Simulation summary

Compound; System; Theory; Remark; Result
amorphous form of InGaZnO4; In atom (bonded to 6 O at 2.04 to 2.53 Å), quenched sample no. 8, free of defects; r2SCAN; "such values missed their lab check, which had only other elements; a learned potential made the glass"; "quadrupole coupling C_Q of ¹¹⁵In -240 MHz; field-gradient asymmetry η 0.87"
amorphous oxide with a metal composition of In:Ga:Zn = 10:1:1; "In atom (neighbours O at 2.15, 2.16, 2.18, 2.22 and 2.61 Å; H at 1.90 Å; nearest metal In at 3.06 Å; 1.9 Å from the defect) at an O vacancy holding one H (charge +1; as H on metal; the missing O was bonded to 3 In; nearest metals In at 2.1 Å, In at 2.3 Å, In at 2.4 Å, In at 2.9 Å and Zn at 3.2 Å)"; LAK on r2SCAN geometries; "such values missed their lab check, which had only other elements; a learned potential made the glass"; "quadrupole coupling C_Q of ¹¹⁵In 222 MHz; field-gradient asymmetry η 0.74"
amorphous In-Ga-Zn oxide (In:Ga:Zn = 4:1:1); "In atom (bonded to 4 O; to 5 O without the defect; 2.16 Å from the defect) at an O vacancy (charge +2; the missing O was bonded to 4 In; nearest metals In at 2.2 Å, In at 2.2 Å, In at 2.7 Å, In at 3.4 Å and In at 3.7 Å)"; HSE06 on r2SCAN geometries; "such values missed their lab check, which had only other elements; a learned potential made the glass; includes a lasting rearrangement of the glass"; quadrupole coupling C_Q of ¹¹⁵In 203 MHz
amorphous In-Zn-O with In:Zn = 2:1; In atom (bonded to 6 O at 2.06 to 2.51 Å), quenched sample no. 1, free of defects; r2SCAN with semicore states; "such values missed their lab check, which had only other elements; a learned potential made the glass; the sign means little, as η is near 1"; quadrupole coupling C_Q of ¹¹⁵In 211 MHz
amorphous oxide with a metal composition of In:Ga:Zn = 1:1:4; "In atom (bonded to 6 O; 4.00 Å from the defect) at an O vacancy (charge +2; the missing O was bonded to 1 In and 3 Zn; nearest metals Zn at 1.9 Å, Zn at 2.1 Å, In at 2.2 Å, Zn at 2.5 Å and Zn at 3.6 Å)"; HSE06 on r2SCAN geometries; "such values missed their lab check, which had only other elements; a learned potential made the glass"; quadrupole coupling C_Q of ¹¹⁵In -137 MHz
amorphous In-Ga-Zn oxide (In:Ga:Zn = 1:3:2); In atom (bonded to 5 O at 2.08 to 2.24 Å), defect-free, quenched sample 2; r2SCAN with semicore states; "such values missed their lab check, which had only other elements; a learned potential made the glass"; quadrupole coupling C_Q of ¹¹⁵In 370 MHz
amorphous oxide with a metal composition of In:Ga:Zn = 5:1:3; In atom (bonded to 5 O at 2.05 to 2.33 Å), quenched sample no. 3, free of defects; LAK on r2SCAN geometries; "such values missed their lab check, which had only other elements; a learned potential made the glass"; quadrupole coupling C_Q of ¹¹⁵In -304 MHz
amorphous oxide with a metal composition of In:Ga:Zn = 2:1:1; In atom (bonded to 5 O at 2.06 to 2.35 Å), quenched sample no. 4, free of defects; r2SCAN; "such values missed their lab check, which had only other elements; a learned potential made the glass"; "quadrupole coupling C_Q of ¹¹⁵In -285 MHz; field-gradient asymmetry η 0.55"
amorphous In-Ga-Zn oxide (In:Ga:Zn = 1:2:1); "In atom (with a share of the trapped electrons; neighbours O at 2.08, 2.17, 2.34 and 2.34 Å; nearest metal In at 2.73 Å; 3.35 Å from the defect) at an O vacancy holding one H (charge -1; as H on metal; the missing O was bonded to 1 Ga and 3 Zn; nearest metals Zn at 1.7 Å, Zn at 1.8 Å, Zn at 2.3 Å, Ga at 2.8 Å and In at 3.5 Å)"; HSE06 on r2SCAN geometries; "such values missed their lab check, which had only other elements; a learned potential made the glass; metals trap two of the electrons, and in HSE06 such forms are almost never as stable as charge +1"; "quadrupole coupling C_Q of ¹¹⁵In -343 MHz; field-gradient asymmetry η 0.47"
amorphous form of In2O3; "In atom (bonded to 5 O; 3.90 Å from the defect) at an O vacancy (charge 0; the missing O was bonded to 3 In; nearest metals In at 1.9 Å, In at 2.4 Å, In at 3.1 Å, In at 3.7 Å and In at 3.8 Å)"; LAK on r2SCAN geometries; "such values missed their lab check, which had only other elements; a learned potential made the glass; the structure isn't a minimum in HSE06; it may ionize in a larger cell; includes a lasting rearrangement of the glass"; quadrupole coupling C_Q of ¹¹⁵In -224 MHz
amorphous In-Zn oxide (In:Zn = 1:1); "In atom (bonded to 6 O; 3.80 Å from the defect) at an O vacancy (charge +2; the missing O was bonded to 1 In and 3 Zn; nearest metals Zn at 2.0 Å, Zn at 2.2 Å, Zn at 2.5 Å, In at 2.6 Å and Zn at 3.4 Å)"; LAK on r2SCAN geometries; "such values missed their lab check, which had only other elements; a learned potential made the glass"; quadrupole coupling C_Q of ¹¹⁵In -136 MHz
amorphous oxide with a metal composition of In:Ga:Zn = 3:1:2; In atom (bonded to 6 O at 2.08 to 2.29 Å), quenched sample no. 4, free of defects; r2SCAN; "such values missed their lab check, which had only other elements; a learned potential made the glass"; "quadrupole coupling C_Q of ¹¹⁵In 191 MHz; field-gradient asymmetry η 0.35"
amorphous oxide with a metal composition of In:Ga:Zn = 2:1:2; "In atom (bonded to 5 O; to 6 O without the defect; 2.29 Å from the defect) at an O vacancy (charge +2; the missing O was bonded to 3 In and 1 Zn; nearest metals In at 2.1 Å, Zn at 2.1 Å, In at 2.3 Å, In at 2.7 Å and In at 3.3 Å)"; HSE06 on r2SCAN geometries; "such values missed their lab check, which had only other elements; a learned potential made the glass; the sign means little, as η is near 1"; quadrupole coupling C_Q of ¹¹⁵In 129 MHz
amorphous In-Ga oxide (In:Ga = 3:1); "In atom (bonded to 5 O; to 6 O without the defect; 2.68 Å from the defect) at an O vacancy holding one H (charge +1; as H on metal; the missing O was bonded to 2 In and 2 Ga; nearest metals Ga at 2.0 Å, In at 2.1 Å, Ga at 2.3 Å, In at 2.7 Å and Ga at 3.3 Å)"; HSE06 on r2SCAN geometries; "such values missed their lab check, which had only other elements; a learned potential made the glass"; quadrupole coupling C_Q of ¹¹⁵In 277 MHz
amorphous In-Ga oxide (In:Ga = 1:1); "In atom (bonded to 6 O; 3.44 Å from the defect) at an O vacancy holding one H (charge +1; as H on metal; the missing O was bonded to 2 In and 2 Ga; nearest metals In at 2.2 Å, Ga at 2.4 Å, Ga at 2.4 Å, In at 2.8 Å and Ga at 3.4 Å)"; LAK on r2SCAN geometries; "such values missed their lab check, which had only other elements; a learned potential made the glass"; quadrupole coupling C_Q of ¹¹⁵In 178 MHz
amorphous In-Zn oxide (In:Zn = 1:2); "In atom (bonded to 5 O; 3.91 Å from the defect) (the higher in coupling of 2 such) at an O vacancy (charge 0; the missing O was bonded to 2 In and 3 Zn; nearest metals Zn at 2.0 Å, In at 2.0 Å, Zn at 2.1 Å, In at 2.2 Å and Zn at 2.5 Å)"; r2SCAN; "such values missed their lab check, which had only other elements; a learned potential made the glass; it may ionize in a larger cell"; "quadrupole coupling C_Q of ¹¹⁵In 174 MHz; field-gradient asymmetry η 0.27"
amorphous oxide with a metal composition of In:Ga:Zn = 3:2:1; "In atom (bonded to 6 O; 3.82 Å from the defect) at interstitial H (charge -1; as H on metal; nearest metals In at 1.9 Å, In at 2.0 Å, Ga at 2.8 Å, Ga at 3.0 Å and In at 3.5 Å)"; LAK on r2SCAN geometries; "such values missed their lab check, which had only other elements; a learned potential made the glass; the structure isn't a minimum in HSE06; usually not the lowest form at this charge"; quadrupole coupling C_Q of ¹¹⁵In -167 MHz
amorphous In-Zn-O with In:Zn = 5:1; In atom (bonded to 6 O at 2.06 to 2.58 Å), quenched sample no. 1, free of defects; r2SCAN with semicore states; "such values missed their lab check, which had only other elements; a learned potential made the glass"; quadrupole coupling C_Q of ¹¹⁵In -324 MHz
amorphous In-Ga-O with In:Ga = 2:1; In atom (bonded to 7 O at 2.11 to 2.64 Å), quenched sample no. 2, free of defects; LAK on r2SCAN geometries; "such values missed their lab check, which had only other elements; a learned potential made the glass"; quadrupole coupling C_Q of ¹¹⁵In -174 MHz
amorphous oxide with a metal composition of In:Ga:Zn = 3:1:1; "In atom (bonded to 6 O; 3.12 Å from the defect) at interstitial H (charge +1; as a hydroxyl; nearest metals In at 2.5 Å, Zn at 2.6 Å, In at 2.8 Å, In at 2.8 Å and Zn at 2.8 Å)"; LAK on r2SCAN geometries; "such values missed their lab check, which had only other elements; a learned potential made the glass; includes a lasting rearrangement of the glass"; quadrupole coupling C_Q of ¹¹⁵In -115 MHz
amorphous oxide with a metal composition of In:Ga:Zn = 1:1:2; "In atom (bonded to 6 O; 3.76 Å from the defect) at interstitial H (charge +1; as a hydroxyl; nearest metals Ga at 2.4 Å, Zn at 2.5 Å, Zn at 2.6 Å, Zn at 2.8 Å and Ga at 2.9 Å)"; LAK on r2SCAN geometries; "such values missed their lab check, which had only other elements; a learned potential made the glass"; quadrupole coupling C_Q of ¹¹⁵In 161 MHz
amorphous oxide with a metal composition of In:Ga:Zn = 2:2:1; "In atom (bonded to 6 O; 3.36 Å from the defect) at interstitial H (charge +1; as a hydroxyl; nearest metals Ga at 2.4 Å, In at 2.5 Å, Zn at 2.8 Å, Ga at 2.9 Å and In at 3.4 Å)"; HSE06 on r2SCAN geometries; "such values missed their lab check, which had only other elements; a learned potential made the glass"; quadrupole coupling C_Q of ¹¹⁵In 269 MHz
amorphous In-Ga-Zn oxide (In:Ga:Zn = 1:4:1); In atom (bonded to 4 O at 2.07 to 2.16 Å), defect-free, quenched sample 2; HSE06 on r2SCAN geometries; "such values missed their lab check, which had only other elements; a learned potential made the glass"; quadrupole coupling C_Q of ¹¹⁵In 212 MHz
amorphous oxide with a metal composition of In:Ga:Zn = 2:3:1; "In atom (bonded to 6 O; 2.77 Å from the defect) at interstitial H (charge -1; as a hydroxyl; nearest metals Ga at 2.3 Å, Ga at 2.4 Å, Ga at 2.5 Å, In at 2.5 Å and In at 2.8 Å)"; r2SCAN; "such values missed their lab check, which had only other elements; a learned potential made the glass; it may ionize in a larger cell; metals trap two of the electrons, and in HSE06 such forms are almost never as stable as charge +1"; "quadrupole coupling C_Q of ¹¹⁵In -93 MHz; field-gradient asymmetry η 0.88"